First-principles data

## Y2Co15Zn2 (R-3m, rhombohedral), transition: Curie
PBE force theorem, Monte Carlo results
Curie temperature by the force theorem: 953 K

## Co9H (I4/mmm), transition: Curie
PBE force theorem, Monte Carlo results
Curie temperature by the force theorem: 1226 K

## MnPdAs (P4/nmm), transition: Curie
PBE force theorem, Monte Carlo results
Curie temperature by the force theorem: 360 K
lab value: MnPdAs (Fe2P type, P-62m): Curie temperature 210 K (canted ferromagnet)

## KCr5Se8 (P2/m, monoclinic), transition: Curie
PBE force theorem, Monte Carlo results
Curie temperature by the force theorem: 116 K

## Mn2Ni4GaGe (R-3m, rhombohedral), transition: Curie
PBE force theorem, Monte Carlo results
Curie temperature by the force theorem: 492 K

## Sr2CrRuO6 (Cmc21, orthorhombic), transition: Curie
PBE force theorem, Monte Carlo results
Curie temperature by the force theorem: 664 K

## FeCoSi (P-3m1, trigonal), transition: Curie
PBE force theorem, Monte Carlo results
Curie temperature by the force theorem: 779 K

## MnCo3N (Pm-3m, cubic), transition: Curie
PBE force theorem, Monte Carlo results
Curie temperature by the force theorem: 959 K

## LaMnCuGe2 (I-4m2, tetragonal), transition: Curie
PBE force theorem, Monte Carlo results
Curie temperature by the force theorem: 443 K

## LiCuFe2Se4 (Pc, monoclinic), transition: Curie
PBE force theorem, Monte Carlo results
Curie temperature by the force theorem: 1021 K

## HfFeRu4Ge2 (I41/amd, tetragonal), transition: Curie
PBE force theorem, Monte Carlo results
Curie temperature by the force theorem: 410 K

## Co7Ir (Fm-3m, cubic), transition: Curie
PBE force theorem, Monte Carlo results
Curie temperature by the force theorem: 1101 K